HSE06 ΔSCF on r2SCAN geometries run on a-InGaZnO₄ (cooling rate 270 K/ps), nearest metal to an H on metal at interstitial H (charge -1) (remark: not checked against measurements; a learned potential made the glass; without the cell's charged background, about 0.2 eV higher per unit of positive charge; some sites include a lasting rearrangement of the glass; most sites probably have a lower form) finished: core-level Ga 2p binding-energy shift (relative to its element's mean in the defect-free film, mean over 12 sites where that is Ga) = -0.33 eV, core-level Ga 2p binding-energy shift (relative to its element's mean in the defect-free film, lowest of 12 sites where that is Ga) = -0.65 eV, core-level Ga 2p binding-energy shift (relative to its element's mean in the defect-free film, highest of 12 sites where that is Ga) = 0.16 eV, core-level Ga 2p binding-energy shift (relative to its element's mean in the defect-free film, mean over the 5 sites where it's bonded to 3 O and 1 H) = -0.31 eV, core-level Ga 2p binding-energy shift (relative to its element's mean in the defect-free film, mean over the 7 sites where it's bonded to 4 O and 1 H) = -0.35 eV, core-level In 3d binding-energy shift (relative to its element's mean in the defect-free film, mean over 6 sites where that is In) = -0.08 eV
LAK + Boltzmann transport with a constant relaxation time run on intermetallic Zr₅CuSn₃ in P6₃/mcm, crystal structure from r2SCAN (remark: the same calculation in r2SCAN missed its lab check on Hall coefficients for a constant mean free path; a component's sign depends on the scattering that is assumed; may not be converged; so anisotropic that a polycrystal's value can lie far from the mean) finished: ordinary weak-field Hall coefficient at 295 K (negative if electron-like) (field along a) = -1.18 ×10⁻¹⁰ m³/C, ordinary weak-field Hall coefficient at 295 K (negative if electron-like) (field along c) = 2.57 ×10⁻¹⁰ m³/C, ordinary weak-field Hall coefficient at 295 K (negative if electron-like) (averaged over directions) = 0.068 ×10⁻¹⁰ m³/C